Relaxed structures from a DFT study of W on Si's site at the C core of the basal 90° Shockley partial in SiC (P63mc)

They can include metastable forms and reference structures, such as a clean host or a free molecule. Learned potentials proposed many of the starting structures, and made any amorphous part.

The defect in the dipole's cell (C448Si447W, charge -2), relaxed in r2SCAN:
896
Lattice="19.5304 -20.1947 -1.4829 17.7455 20.1947 1.5496 0 0 12.3107" pbc="T T T"
Si 5.357 -2.228 -0.052
C 19.087 -17.971 -0.013
Si 20.887 -17.345 -0.005
C 15.682 -15.428 -0.005
C 20.973 -15.449 0.011
Si 17.457 -14.805 0.005
Si 22.768 -14.824 0.019
C 17.497 -12.913 0.021
C 22.809 -12.917 0.035
Si 15.735 -12.282 0.017
Si 21.039 -12.286 0.031
C 10.43 -10.415 0.021
C 15.74 -10.407 0.029
C 21.053 -10.391 0.042
Si 13.968 -9.789 0.026
Si 19.274 -9.763 0.039
C 8.653 -7.944 0.014
C 13.955 -7.919 0.034
Si 10.431 -7.355 0.033
Si 15.708 -7.269 0.044
C 10.434 -5.513 0.044
C 31.813 -5.319 0.033
Si 6.963 -4.803 -0.003
Si 28.182 -4.576 0.037
C 7.055 -2.918 -0.023
C 33.729 -2.815 0.007
C 28.172 -2.602 0.003
Si 31.964 -2.152 -0.013
Si 26.383 -12.307 0.05
C 26.397 -10.388 0.055
Si 24.619 -9.744 0.052
C 19.258 -7.869 0.05
C 24.619 -7.828 0.063
C 29.974 -7.824 0.052
Si 21.028 -7.232 0.059
Si 26.402 -7.176 0.066
C 15.67 -5.393 0.056
C 20.982 -5.342 0.074
C 26.388 -5.255 0.078
Si 12.187 -4.856 0.054
Si 17.412 -4.735 0.067
Si 22.747 -4.693 0.086
C 12.174 -3.008 0.069
C 17.317 -2.847 0.08
C 22.637 -2.8 0.112
Si 10.413 -2.514 0.054
Si 15.523 -2.229 0.078
Si 20.81 -2.188 0.099
Si 26.231 -2.075 0.127
C 10.397 -0.741 0.07
C 15.338 -0.347 0.077
C 20.6 -0.305 0.115
Si 13.51 0.259 0.114
Si 18.791 0.318 0.095
Si 24.053 0.371 0.184
C 25.847 -0.219 0.294
C 29.616 -0.196 1.307
Si 4.736 0.296 1.439
Si 31.404 0.384 1.434
Si 18.235 -17.336 1.527
C 18.32 -15.444 1.543
Si 14.828 -14.78 1.536
Si 7.774 -7.325 1.549
C 7.79 -5.469 1.542
C 4.441 -2.859 1.491
C 30.997 -2.761 1.537
Si 7.933 -2.256 1.527
Si 2.713 -2.207 1.485
Si 34.664 -2.188 1.54
Si 29.209 -2.052 1.504
C 8.115 -0.397 1.482
C 2.9 -0.313 1.454
C 34.865 -0.294 1.504
Si 36.667 0.331 1.524
C 4.911 2.194 1.473
C 31.578 2.272 1.506
Si 6.751 2.783 1.481
Si 33.352 2.879 1.525
Si 28.162 3.022 1.527
C 6.801 4.698 1.51
C 28.175 4.87 1.542
Si 8.611 5.305 1.546
Si 29.945 5.45 1.543
C 8.628 7.236 1.547
C 12.205 9.777 1.548
Si 10.43 10.437 1.543
C 15.801 12.306 1.536
C 21.108 12.294 1.545
Si 17.587 12.931 1.537
Si 22.883 12.909 1.549
Si 12.243 12.971 1.531
C 17.645 14.823 1.521
C 22.927 14.788 1.535
Si 14.099 15.482 1.513
Si 19.439 15.456 1.523
C 19.549 17.351 1.503
Si 17.806 17.995 1.495
C 23.642 -15.464 1.557
Si 20.104 -14.814 1.552
C 14.855 -12.899 1.553
C 20.148 -12.914 1.566
C 25.481 -12.933 1.586
Si 13.09 -12.274 1.552
Si 18.382 -12.287 1.563
Si 23.708 -12.291 1.578
C 13.09 -10.412 1.564
C 18.391 -10.4 1.574
C 23.724 -10.385 1.588
Si 11.315 -9.806 1.564
Si 16.617 -9.772 1.571
Si 21.942 -9.754 1.585
Si 27.291 -9.745 1.596
C 11.31 -7.949 1.572
C 16.599 -7.888 1.582
C 21.933 -7.851 1.597
C 27.298 -7.816 1.601
Si 13.072 -7.32 1.578
Si 18.36 -7.248 1.591
Si 23.71 -7.208 1.604
Si 29.081 -7.172 1.59
C 13.056 -5.468 1.591
C 18.314 -5.365 1.605
C 23.674 -5.31 1.62
C 29.095 -5.236 1.578
Si 9.557 -4.895 1.581
Si 14.782 -4.769 1.6
Si 20.067 -4.717 1.616
Si 30.925 -4.662 1.568
Si 25.451 -4.645 1.627
C 9.591 -3.061 1.609
C 14.712 -2.888 1.613
C 19.96 -2.826 1.635
Si 12.932 -2.272 1.615
Si 18.151 -2.207 1.626
C 12.737 -0.396 1.626
C 17.962 -0.323 1.631
Si 16.141 0.29 1.63
C 10.434 2.224 1.588
C 15.937 2.19 1.614
C 21.252 2.23 1.63
C 26.428 2.392 1.635
Si 12.287 2.747 1.602
Si 17.694 2.828 1.616
Si 22.985 2.879 1.636
C 12.232 4.673 1.58
C 17.612 4.722 1.596
C 22.92 4.764 1.605
Si 14.011 5.32 1.584
Si 19.374 5.363 1.598
Si 24.661 5.436 1.594
C 13.99 7.236 1.568
C 19.338 7.258 1.58
C 24.643 7.306 1.578
C 29.952 7.317 1.56
Si 12.2 7.857 1.562
Si 17.554 7.875 1.575
Si 22.868 7.901 1.58
Si 28.178 7.924 1.562
C 17.55 9.769 1.559
C 22.859 9.773 1.567
Si 15.775 10.402 1.552
Si 21.092 10.405 1.561
Si 26.399 10.39 1.569
C 25.361 -2.745 1.662
Si 23.497 -2.156 1.658
C 23.231 -0.278 1.708
W 10.53 0.154 1.683
Si 21.428 0.338 1.663
Si 26.625 0.547 1.876
Si 28.828 0.549 2.81
C 7.027 -2.918 3.049
Si 5.324 -2.225 3.035
C 5.485 -0.336 3.009
C 32.228 -0.265 2.986
Si 2.043 0.321 2.998
Si 7.321 0.265 2.96
Si 34.026 0.346 3.037
C 2.217 2.215 3.015
C 7.594 2.165 3.037
C 29.003 2.395 3.045
Si 4.035 2.829 3.019
C 16.888 17.361 3.036
C 19.087 -17.972 3.066
Si 20.886 -17.347 3.075
C 20.973 -15.451 3.09
C 15.683 -15.428 3.073
Si 17.458 -14.805 3.083
Si 22.767 -14.824 3.099
C 17.497 -12.913 3.098
C 22.809 -12.917 3.114
Si 15.736 -12.281 3.095
Si 21.039 -12.287 3.109
Si 26.381 -12.307 3.131
C 10.429 -10.415 3.099
C 15.74 -10.406 3.107
C 21.053 -10.392 3.12
C 26.396 -10.389 3.133
Si 13.967 -9.787 3.107
Si 19.274 -9.763 3.117
Si 24.618 -9.744 3.13
C 8.653 -7.941 3.089
C 13.954 -7.918 3.12
C 19.258 -7.869 3.129
C 24.618 -7.828 3.14
C 29.974 -7.825 3.13
Si 10.428 -7.342 3.109
Si 15.708 -7.27 3.124
Si 21.028 -7.232 3.137
Si 26.402 -7.177 3.143
C 10.428 -5.495 3.125
C 15.67 -5.398 3.138
C 31.813 -5.319 3.11
Si 12.186 -4.851 3.129
Si 6.953 -4.797 3.071
Si 17.411 -4.736 3.147
Si 28.182 -4.576 3.114
C 12.177 -3.011 3.149
C 33.731 -2.814 3.084
C 28.172 -2.602 3.08
Si 31.965 -2.152 3.064
C 13.215 2.135 3.15
C 34.195 2.236 3.062
Si 9.449 2.739 3.112
Si 14.989 2.788 3.149
Si 30.761 2.942 3.051
C 9.492 4.666 3.106
C 14.923 4.692 3.127
C 20.275 4.737 3.141
C 25.544 4.835 3.134
C 30.807 4.814 3.077
Si 5.918 5.343 3.054
Si 11.303 5.279 3.113
Si 16.695 5.339 3.131
Si 22.027 5.384 3.14
Si 27.298 5.47 3.091
C 11.303 7.215 3.1
C 16.666 7.244 3.114
C 21.996 7.271 3.121
C 27.293 7.329 3.1
Si 9.525 7.865 3.09
Si 14.876 7.858 3.108
Si 20.218 7.886 3.117
Si 25.519 7.92 3.113
C 9.535 9.792 3.082
C 14.88 9.765 3.093
C 20.21 9.772 3.101
C 25.513 9.78 3.109
Si 13.103 10.41 3.086
Si 18.439 10.403 3.095
Si 23.741 10.4 3.103
C 13.127 12.325 3.072
C 18.462 12.3 3.078
C 23.746 12.273 3.091
Si 14.921 12.94 3.071
Si 20.241 12.927 3.08
C 14.975 14.838 3.055
C 20.296 14.814 3.065
Si 22.082 15.443 3.067
Si 16.779 15.463 3.056
C 20.981 -5.342 3.153
C 26.388 -5.255 3.155
Si 22.747 -4.693 3.164
C 17.315 -2.849 3.162
C 22.637 -2.8 3.191
Si 10.432 -2.482 3.17
Si 15.516 -2.231 3.162
Si 20.808 -2.189 3.179
Si 26.231 -2.075 3.205
C 15.327 -0.354 3.164
C 20.596 -0.306 3.196
Si 13.453 0.22 3.192
Si 18.785 0.315 3.177
C 18.608 2.21 3.158
C 23.868 2.262 3.181
Si 20.354 2.849 3.163
Si 25.567 2.974 3.171
C 10.434 -0.699 3.345
Si 24.053 0.371 3.261
C 25.848 -0.219 3.371
C 29.617 -0.196 4.384
C 8.025 -0.393 4.51
Si 4.657 0.302 4.539
Si 31.405 0.384 4.511
C 17.98 19.89 4.547
Si 18.234 -17.336 4.606
C 23.637 -15.46 4.642
C 18.32 -15.444 4.62
Si 14.828 -14.78 4.613
Si 20.103 -14.813 4.63
C 14.855 -12.899 4.631
C 20.148 -12.914 4.644
Si 13.089 -12.274 4.629
Si 18.381 -12.286 4.64
C 13.089 -10.412 4.642
Si 11.315 -9.803 4.639
C 11.309 -7.945 4.646
Si 7.774 -7.328 4.623
C 7.787 -5.474 4.613
Si 30.926 -4.662 4.646
C 4.42 -2.868 4.574
C 30.997 -2.761 4.615
Si 7.887 -2.289 4.585
Si 2.695 -2.21 4.569
Si 34.664 -2.188 4.619
Si 29.209 -2.052 4.581
C 2.854 -0.314 4.551
C 34.864 -0.294 4.583
Si 36.666 0.33 4.604
C 4.885 2.197 4.569
C 31.579 2.272 4.583
Si 6.723 2.797 4.58
Si 33.353 2.879 4.602
Si 28.162 3.022 4.604
C 6.79 4.704 4.604
C 28.175 4.87 4.62
Si 8.603 5.303 4.639
Si 29.945 5.45 4.62
C 8.624 7.234 4.632
C 13.977 7.217 4.646
C 29.952 7.318 4.638
Si 12.195 7.852 4.638
Si 28.178 7.925 4.64
C 12.204 9.773 4.626
C 17.55 9.767 4.635
C 22.859 9.774 4.643
Si 10.429 10.436 4.62
Si 15.775 10.401 4.628
Si 21.092 10.406 4.637
Si 26.4 10.392 4.645
C 15.801 12.306 4.612
C 21.107 12.293 4.623
Si 17.586 12.931 4.613
Si 22.882 12.91 4.626
Si 12.243 12.971 4.608
C 17.644 14.823 4.598
C 22.922 14.788 4.612
Si 14.099 15.482 4.59
Si 19.437 15.456 4.599
C 19.546 17.351 4.578
Si 17.803 17.995 4.571
C 25.478 -12.931 4.668
Si 23.706 -12.289 4.658
C 18.391 -10.4 4.652
C 23.723 -10.384 4.666
Si 16.617 -9.771 4.65
Si 21.942 -9.754 4.663
Si 27.291 -9.745 4.674
C 16.599 -7.887 4.663
C 21.933 -7.851 4.674
C 27.298 -7.816 4.679
Si 13.067 -7.306 4.661
Si 18.36 -7.248 4.67
Si 23.71 -7.209 4.681
Si 29.082 -7.171 4.668
C 13.044 -5.447 4.681
C 18.313 -5.364 4.685
C 23.674 -5.31 4.698
C 29.095 -5.236 4.655
Si 9.547 -4.882 4.665
Si 14.78 -4.768 4.68
Si 20.066 -4.716 4.695
Si 25.452 -4.645 4.704
C 9.56 -3.042 4.699
C 14.705 -2.902 4.7
C 19.957 -2.825 4.714
C 25.361 -2.745 4.74
Si 12.923 -2.264 4.695
Si 18.146 -2.207 4.705
Si 23.498 -2.156 4.735
C 12.748 -0.463 4.718
C 17.95 -0.323 4.717
Si 16.118 0.286 4.711
Si 21.431 0.338 4.74
C 10.321 2.052 4.675
C 15.932 2.186 4.688
C 21.253 2.23 4.706
C 26.428 2.392 4.712
Si 12.22 2.652 4.675
Si 17.69 2.825 4.69
Si 22.986 2.879 4.713
C 12.192 4.614 4.657
C 17.61 4.719 4.672
C 22.921 4.764 4.682
Si 13.988 5.289 4.66
Si 19.372 5.361 4.674
Si 24.661 5.436 4.671
C 19.337 7.257 4.657
C 24.643 7.306 4.655
Si 17.553 7.872 4.65
Si 22.869 7.902 4.656
C 23.232 -0.278 4.786
Si 9.843 0.163 4.816
Si 26.625 0.547 4.953
Si 28.829 0.549 5.887
Si 7.248 0.24 6.025
C 19.083 -17.971 6.147
Si 6.939 -4.827 6.14
C 6.999 -2.959 6.111
Si 5.306 -2.247 6.114
Si 31.965 -2.152 6.142
C 5.457 -0.348 6.085
C 32.228 -0.265 6.065
Si 2.028 0.322 6.095
Si 34.025 0.346 6.116
C 7.588 2.135 6.132
C 2.21 2.216 6.102
C 34.194 2.236 6.14
C 29.004 2.395 6.122
Si 4.024 2.835 6.11
Si 30.762 2.942 6.129
Si 5.912 5.348 6.141
C 13.127 12.325 6.149
Si 14.92 12.94 6.148
C 14.975 14.838 6.133
C 20.289 14.811 6.143
Si 22.072 15.435 6.145
Si 16.778 15.463 6.134
C 16.888 17.361 6.115
Si 20.881 -17.344 6.158
C 15.683 -15.429 6.15
C 20.969 -15.448 6.17
Si 17.457 -14.805 6.16
Si 22.763 -14.821 6.18
C 17.497 -12.913 6.176
C 22.807 -12.915 6.193
Si 15.735 -12.281 6.172
Si 21.037 -12.285 6.187
Si 26.382 -12.307 6.21
C 10.429 -10.415 6.175
C 15.739 -10.406 6.185
C 21.052 -10.391 6.198
C 26.397 -10.389 6.211
Si 13.966 -9.785 6.184
Si 19.274 -9.763 6.195
Si 24.619 -9.744 6.208
C 8.652 -7.942 6.165
C 13.953 -7.914 6.197
C 19.259 -7.869 6.207
C 24.619 -7.828 6.218
C 29.974 -7.824 6.207
Si 10.427 -7.344 6.182
Si 15.708 -7.267 6.204
Si 21.028 -7.232 6.215
Si 26.402 -7.176 6.221
C 10.42 -5.498 6.197
C 15.667 -5.393 6.221
C 20.982 -5.342 6.23
C 26.389 -5.255 6.233
C 31.813 -5.319 6.188
Si 12.15 -4.81 6.209
Si 17.408 -4.733 6.226
Si 22.747 -4.693 6.241
Si 28.183 -4.576 6.192
C 12.093 -2.931 6.235
C 17.307 -2.845 6.244
C 33.731 -2.814 6.162
C 28.173 -2.602 6.158
Si 15.505 -2.225 6.234
Si 13.406 0.23 6.228
C 13.216 2.137 6.22
C 18.61 2.212 6.232
Si 9.47 2.7 6.214
Si 14.994 2.788 6.215
Si 20.356 2.85 6.238
Si 25.568 2.974 6.248
C 9.494 4.636 6.192
C 14.921 4.691 6.203
C 20.275 4.738 6.217
C 25.544 4.835 6.211
C 30.808 4.814 6.155
Si 11.301 5.273 6.188
Si 16.695 5.339 6.204
Si 22.028 5.385 6.216
Si 27.298 5.47 6.169
C 11.301 7.21 6.177
C 16.665 7.244 6.19
C 21.996 7.272 6.197
C 27.293 7.328 6.177
Si 9.525 7.865 6.17
Si 14.875 7.857 6.18
Si 20.218 7.885 6.193
Si 25.519 7.921 6.19
C 9.536 9.791 6.161
C 14.879 9.763 6.167
C 20.209 9.771 6.177
C 25.513 9.78 6.185
Si 13.103 10.409 6.161
Si 18.438 10.402 6.171
Si 23.741 10.399 6.18
C 18.459 12.299 6.155
C 23.745 12.272 6.168
Si 20.237 12.924 6.158
C 22.638 -2.8 6.268
Si 10.324 -2.374 6.27
Si 20.81 -2.188 6.255
Si 26.232 -2.075 6.282
C 15.294 -0.345 6.267
C 20.6 -0.305 6.272
Si 18.79 0.318 6.251
Si 24.055 0.371 6.339
C 23.868 2.262 6.258
C 25.849 -0.219 6.449
C 9.754 -0.563 6.603
C 8.223 -0.552 7.362
C 29.616 -0.196 7.462
Si 7.879 -2.384 7.642
C 2.871 -0.315 7.638
Si 4.681 0.302 7.632
Si 31.404 0.384 7.589
C 17.971 19.89 7.635
Si 18.231 -17.334 7.685
C 23.638 -15.459 7.719
C 18.318 -15.443 7.699
Si 14.828 -14.78 7.691
Si 20.1 -14.811 7.709
C 14.855 -12.9 7.708
C 20.146 -12.913 7.722
C 25.478 -12.931 7.744
Si 13.089 -12.275 7.706
Si 18.38 -12.286 7.718
Si 23.706 -12.289 7.735
C 13.089 -10.414 7.718
C 18.391 -10.399 7.73
C 23.724 -10.384 7.744
Si 11.316 -9.805 7.715
Si 16.617 -9.771 7.727
Si 21.942 -9.753 7.74
C 11.309 -7.948 7.719
C 16.6 -7.887 7.739
Si 7.772 -7.335 7.701
Si 13.063 -7.3 7.73
Si 18.361 -7.247 7.746
Si 29.082 -7.171 7.745
C 7.784 -5.482 7.69
C 13.034 -5.432 7.745
C 29.095 -5.235 7.733
Si 9.554 -4.905 7.741
Si 30.926 -4.662 7.723
C 4.422 -2.874 7.659
C 30.997 -2.761 7.692
Si 2.698 -2.212 7.653
Si 34.662 -2.188 7.698
Si 29.209 -2.052 7.659
C 34.861 -0.294 7.664
Si 36.66 0.331 7.689
C 4.892 2.197 7.651
C 31.578 2.272 7.661
Si 6.735 2.791 7.665
Si 33.352 2.879 7.68
Si 28.162 3.022 7.682
C 6.794 4.699 7.684
C 12.227 4.665 7.734
C 17.613 4.724 7.748
C 28.175 4.869 7.697
Si 8.61 5.294 7.72
Si 14.011 5.317 7.736
Si 24.661 5.436 7.748
Si 29.944 5.45 7.698
C 8.627 7.229 7.709
C 13.987 7.232 7.724
C 19.338 7.259 7.734
C 24.643 7.306 7.732
C 29.951 7.317 7.715
Si 12.198 7.854 7.713
Si 17.554 7.874 7.726
Si 22.868 7.901 7.733
Si 28.178 7.925 7.717
C 12.205 9.774 7.702
C 17.55 9.768 7.711
C 22.858 9.773 7.72
Si 10.43 10.438 7.697
Si 15.775 10.401 7.703
Si 21.09 10.402 7.715
Si 26.399 10.391 7.722
C 15.8 12.305 7.689
C 21.103 12.288 7.7
Si 17.585 12.929 7.691
Si 22.876 12.9 7.703
Si 12.243 12.972 7.685
C 17.642 14.822 7.677
C 22.91 14.774 7.69
Si 14.099 15.482 7.668
Si 19.434 15.453 7.679
C 19.541 17.349 7.663
Si 17.799 17.994 7.654
Si 27.292 -9.743 7.752
C 21.934 -7.851 7.752
C 27.298 -7.814 7.757
Si 23.711 -7.208 7.759
C 18.314 -5.363 7.761
C 23.675 -5.31 7.775
Si 14.767 -4.757 7.754
Si 20.068 -4.716 7.771
Si 25.452 -4.645 7.782
C 9.562 -3.079 7.787
C 14.673 -2.869 7.772
C 19.96 -2.825 7.79
C 25.362 -2.745 7.817
Si 12.881 -2.265 7.777
Si 18.151 -2.204 7.779
Si 23.499 -2.156 7.812
C 12.584 -0.387 7.828
C 17.962 -0.32 7.789
Si 16.143 0.299 7.774
Si 21.433 0.339 7.816
C 10.491 2.096 7.765
C 15.941 2.195 7.76
C 21.253 2.231 7.783
C 26.428 2.392 7.79
Si 12.296 2.752 7.751
Si 17.698 2.831 7.764
Si 22.987 2.879 7.79
C 22.921 4.764 7.759
Si 19.375 5.364 7.75
C 23.234 -0.278 7.863
Si 10.701 0.193 7.952
Si 26.625 0.547 8.031
Si 7.5 0.209 9.012
Si 28.828 0.549 8.964
C 5.604 -0.35 9.113
C 32.226 -0.265 9.143
C 19.084 -17.97 9.224
Si 20.882 -17.342 9.233
C 15.682 -15.428 9.228
C 20.969 -15.447 9.246
Si 17.456 -14.804 9.239
C 8.651 -7.946 9.245
Si 6.945 -4.836 9.225
C 7.017 -2.966 9.201
C 33.729 -2.815 9.241
C 28.173 -2.602 9.236
Si 5.337 -2.243 9.184
Si 31.964 -2.152 9.22
Si 2.039 0.324 9.174
Si 34.022 0.346 9.195
C 7.67 2.117 9.173
C 2.213 2.218 9.18
C 34.192 2.236 9.219
C 29.003 2.395 9.2
Si 4.029 2.836 9.187
Si 30.761 2.942 9.207
C 30.807 4.814 9.232
Si 5.914 5.346 9.218
Si 27.298 5.469 9.246
Si 9.527 7.87 9.245
C 9.537 9.795 9.237
C 14.881 9.769 9.245
Si 13.104 10.412 9.239
Si 18.438 10.402 9.248
C 13.127 12.326 9.227
C 18.458 12.298 9.233
C 23.743 12.267 9.246
Si 14.921 12.94 9.226
Si 20.236 12.922 9.236
C 14.974 14.838 9.211
C 20.288 14.808 9.222
Si 22.072 15.429 9.226
Si 16.778 15.463 9.213
C 16.886 17.36 9.196
Si 22.763 -14.821 9.256
C 17.496 -12.912 9.254
C 22.807 -12.915 9.27
Si 15.735 -12.281 9.25
Si 21.037 -12.285 9.265
Si 26.383 -12.304 9.284
C 10.43 -10.415 9.253
C 15.739 -10.406 9.262
C 21.052 -10.391 9.276
C 26.397 -10.387 9.288
Si 13.966 -9.786 9.258
Si 19.274 -9.763 9.272
Si 24.619 -9.743 9.286
C 13.952 -7.914 9.266
C 19.259 -7.869 9.284
C 24.619 -7.827 9.296
C 29.974 -7.823 9.285
Si 10.43 -7.359 9.259
Si 15.707 -7.266 9.276
Si 21.029 -7.232 9.292
Si 26.402 -7.176 9.298
C 10.429 -5.521 9.269
C 15.666 -5.388 9.288
C 20.983 -5.342 9.307
C 26.389 -5.255 9.311
C 31.813 -5.318 9.266
Si 12.157 -4.826 9.289
Si 17.41 -4.733 9.299
Si 22.748 -4.693 9.319
Si 28.183 -4.576 9.27
C 12.11 -2.948 9.316
C 17.309 -2.844 9.313
C 22.639 -2.8 9.346
Si 10.343 -2.406 9.343
Si 15.513 -2.225 9.305
Si 20.812 -2.188 9.332
C 15.316 -0.341 9.309
C 20.603 -0.304 9.349
Si 13.496 0.269 9.314
Si 18.796 0.32 9.326
C 13.256 2.168 9.296
C 18.611 2.214 9.309
C 23.868 2.262 9.336
Si 9.546 2.69 9.28
Si 15.024 2.81 9.296
Si 20.357 2.852 9.316
Si 25.567 2.974 9.326
C 9.518 4.635 9.263
C 14.936 4.708 9.28
C 20.276 4.74 9.295
C 25.543 4.835 9.289
Si 11.315 5.291 9.268
Si 16.706 5.348 9.283
Si 22.028 5.385 9.294
C 11.305 7.221 9.255
C 16.671 7.25 9.268
C 21.996 7.272 9.275
C 27.294 7.328 9.254
Si 14.881 7.866 9.26
Si 20.218 7.885 9.271
Si 25.519 7.92 9.267
C 20.208 9.77 9.256
C 25.513 9.779 9.262
Si 23.74 10.395 9.258
Si 26.232 -2.075 9.36
Si 24.054 0.371 9.417
C 25.849 -0.219 9.527
C 9.961 -0.567 9.595
C 8.344 -0.533 10.453
C 29.615 -0.196 10.54
C 4.441 -2.865 10.731
Si 7.931 -2.364 10.721
Si 2.716 -2.208 10.725
Si 29.208 -2.052 10.737
C 2.915 -0.313 10.695
C 34.862 -0.294 10.741
Si 4.76 0.297 10.674
Si 31.403 0.384 10.667
C 4.92 2.194 10.71
C 31.578 2.272 10.739
Si 6.769 2.77 10.718
C 6.806 4.69 10.746
Si 14.099 15.482 10.746
C 19.544 17.349 10.743
Si 17.802 17.994 10.734
C 17.977 19.891 10.714
Si 18.232 -17.334 10.761
C 23.643 -15.463 10.789
C 18.319 -15.443 10.776
Si 14.828 -14.78 10.769
Si 20.101 -14.811 10.786
C 14.855 -12.9 10.786
C 20.147 -12.913 10.8
C 25.48 -12.933 10.817
Si 13.09 -12.275 10.784
Si 18.381 -12.286 10.796
Si 23.708 -12.29 10.811
C 13.09 -10.413 10.795
C 18.39 -10.399 10.807
C 23.724 -10.384 10.821
Si 11.316 -9.807 10.795
Si 16.616 -9.771 10.804
Si 21.943 -9.754 10.818
Si 27.291 -9.743 10.829
C 11.31 -7.951 10.801
C 16.599 -7.886 10.814
C 21.934 -7.851 10.829
C 27.298 -7.814 10.834
Si 7.77 -7.338 10.782
Si 13.068 -7.312 10.805
Si 18.36 -7.247 10.823
Si 23.711 -7.208 10.837
Si 29.082 -7.171 10.823
C 7.785 -5.487 10.774
C 13.048 -5.452 10.815
C 18.314 -5.363 10.836
C 29.095 -5.235 10.811
Si 9.558 -4.937 10.806
Si 14.777 -4.764 10.83
Si 20.068 -4.716 10.848
Si 30.925 -4.662 10.801
C 9.579 -3.128 10.835
C 14.702 -2.878 10.842
C 30.996 -2.761 10.771
Si 34.663 -2.188 10.776
Si 36.662 0.332 10.764
C 10.531 2.09 10.84
C 15.946 2.197 10.841
Si 12.319 2.771 10.836
Si 17.702 2.833 10.845
Si 33.351 2.879 10.758
Si 28.162 3.022 10.76
C 12.239 4.679 10.811
C 17.616 4.725 10.827
C 22.921 4.764 10.838
C 28.175 4.869 10.775
Si 8.615 5.305 10.781
Si 14.021 5.327 10.816
Si 19.377 5.365 10.83
Si 24.661 5.436 10.827
Si 29.944 5.45 10.775
C 8.627 7.237 10.779
C 13.992 7.239 10.801
C 19.34 7.26 10.812
C 24.643 7.306 10.81
C 29.952 7.317 10.792
Si 12.202 7.861 10.793
Si 17.557 7.877 10.806
Si 22.868 7.9 10.812
Si 28.178 7.924 10.794
C 12.206 9.779 10.78
C 17.551 9.77 10.79
C 22.858 9.772 10.799
Si 10.43 10.439 10.775
Si 15.776 10.403 10.783
Si 21.09 10.402 10.793
Si 26.398 10.388 10.801
C 15.8 12.307 10.768
C 21.103 12.288 10.778
Si 17.586 12.93 10.77
Si 22.877 12.898 10.782
Si 12.243 12.972 10.764
C 17.644 14.822 10.756
C 22.914 14.771 10.769
Si 19.436 15.454 10.759
C 23.674 -5.31 10.853
Si 25.452 -4.645 10.86
C 19.96 -2.825 10.866
C 25.362 -2.745 10.895
Si 12.923 -2.277 10.852
Si 18.151 -2.206 10.855
Si 23.499 -2.156 10.89
C 12.732 -0.382 10.859
C 17.961 -0.321 10.859
C 23.233 -0.278 10.941
Si 10.913 0.181 10.936
Si 16.147 0.299 10.852
Si 21.432 0.339 10.895
C 21.252 2.231 10.862
C 26.428 2.392 10.868
Si 22.986 2.88 10.868
Si 26.624 0.547 11.11
Si 28.828 0.549 12.043
C 5.616 -0.343 12.187
C 32.226 -0.265 12.22
Si 7.54 0.232 12.194
Si 2.056 0.323 12.233
C 7.674 2.143 12.247
C 2.221 2.217 12.248
Si 34.023 0.347 12.272
C 34.193 2.237 12.296
C 29.003 2.395 12.278
Si 9.531 2.735 12.327
Si 4.04 2.83 12.25
Si 30.761 2.942 12.285
C 9.514 4.665 12.319
C 30.807 4.814 12.31
Si 5.92 5.342 12.284
Si 11.317 5.298 12.345
Si 27.298 5.47 12.324
C 11.308 7.226 12.332
C 16.671 7.25 12.346
C 27.294 7.329 12.332
Si 9.527 7.87 12.32
Si 14.882 7.867 12.34
Si 25.519 7.919 12.346
C 9.536 9.795 12.314
C 14.882 9.77 12.325
C 20.209 9.771 12.335
C 25.513 9.779 12.341
Si 13.104 10.412 12.318
Si 18.439 10.403 12.328
Si 23.739 10.395 12.337
C 13.127 12.327 12.305
C 18.46 12.3 12.312
C 23.743 12.266 12.324
Si 14.921 12.94 12.304
Si 20.239 12.924 12.314
C 14.975 14.838 12.289
C 20.295 14.812 12.3
Si 22.081 15.437 12.303
Si 16.778 15.463 12.291
C 16.886 17.36 12.273
C 13.252 2.165 12.38
C 18.609 2.212 12.39
C 23.867 2.262 12.414
Si 15.019 2.808 12.382
Si 20.355 2.851 12.396
Si 25.567 2.974 12.404
C 14.936 4.708 12.36
C 20.275 4.739 12.374
C 25.543 4.835 12.367
Si 16.706 5.348 12.363
Si 22.028 5.385 12.373
C 21.996 7.272 12.354
Si 20.218 7.886 12.35
C 17.987 19.891 13.781
